First-principles data

A (100) thin film of B2Ta2W (~12 Å thick, indexed on the ordered crystal's axes) was studied in HSE12s, where its near-Fermi-level density of states (DOS, window half-width ≈ 0.2 eV) equals 0.340 states/eV per atom.
A two-dimensional crystal of monoclinic Mo2ReS5Te in No. 8 (layer count 2) was studied in r2SCAN+D3(BJ), where its near-Fermi-level density of states (DOS, window half-width ≈ 0.2 eV) equals 0.402 states/eV per atom.
Within r2SCAN+rVV10, Sc2SeS in R3m is found to have a near-Fermi-level density of states (DOS, window half-width ≈ 0.2 eV) of 0.195 states/eV per atom and a mean Fermi velocity ⟨vF⟩ of 2.669 10⁵ m/s.
Within HSE06, a (010) thin film of MoNiRu (thickness t ≈ 8 Å (ordered-cell indices), Ir substitution at the outermost Ni sites) is found to have a near-Fermi-level density of states (DOS, window half-width ≈ 0.2 eV) of 0.802 states/eV per atom.
the hexagonal AgGe2La2Pd(11-20) surface in No. 187 (thickness t = 6.6 Å) was studied in HSE06, where its near-Fermi-level density of states (DOS, window half-width ≈ 0.2 eV) equals 0.612 states/eV per atom.
The (110) surface of NbW3Mo2 in Imma (8.1 Å film) was studied in HSE06, where its near-Fermi-level density of states (DOS, window half-width ≈ 0.2 eV) equals 0.561 states/eV per atom.
Within MS1, the (110) surface of La5NS4 in I4/mmm (8.6 Å film) is found to have a near-Fermi-level density of states (DOS, window half-width ≈ 0.2 eV) of 0.340 states/eV per atom.
Within r2SCAN, the cubic AgScZn2(110) surface in No. 216 (thickness t = 6.8 Å) is found to have a near-Fermi-level density of states (DOS, window half-width ≈ 0.2 eV) of 0.557 states/eV per atom.
the tetragonal Au3Y4Zn(110) surface in No. 123 (thickness t = 12.6 Å) was studied in LDA, where its near-Fermi-level density of states (DOS, window half-width ≈ 0.2 eV) equals 0.794 states/eV per atom.
hexagonal BiGa3 in No. 194 was studied in r2SCAN-L (remark: doubtful), where its near-Fermi-level density of states (DOS, window half-width ≈ 0.2 eV) equals 0.406 states/eV per atom.
Within r2SCAN, the (100) surface of MgIrP in Pnma (9.5 Å film) is found to have a near-Fermi-level density of states (DOS, window half-width ≈ 0.2 eV) of 0.348 states/eV per atom.
the monoclinic AsSc3Te(100) surface in No. 11 (thickness t = 6.4 Å) was studied in r2SCAN, where its near-Fermi-level density of states (DOS, window half-width ≈ 0.2 eV) equals 1.073 states/eV per atom.
Within r2SCAN, a (0001) thin film of Co3Ti (thickness ≈ 8 Å) (remark: doubtful) is found to have a near-Fermi-level density of states (DOS, window half-width ≈ 0.2 eV) of 0.973 states/eV per atom, a spin polarization ratio near the Fermi energy of -71.68 % and a largest local magnetic moment (spin contribution) of 1.629 Bohr magnetons.
Within LDA, the monoclinic Ag2F8Rh(001) surface in No. 12 (thickness t = 8.7 Å) is found to have a near-Fermi-level density of states (DOS, window half-width ≈ 0.2 eV) of 0.867 states/eV per atom, a spin polarization ratio near the Fermi energy of -34.19 % and a largest local magnetic moment (spin contribution) of 0.717 Bohr magnetons.
the tetragonal Fe2SnU2(100) surface in No. 127 (thickness t = 10.8 Å) was studied in PBEsol, where its near-Fermi-level density of states (DOS, window half-width ≈ 0.2 eV) equals 1.554 states/eV per atom.
tetragonal AgZn4 in No. 139 was studied in GAM, where its near-Fermi-level density of states (DOS, window half-width ≈ 0.2 eV) equals 0.249 states/eV per atom.